First-principles data

formula  symmetry  theory  net spin moment [μB per atom]
I6Rb2Th  Fm-3m  r2SCAN+rVV10  0.00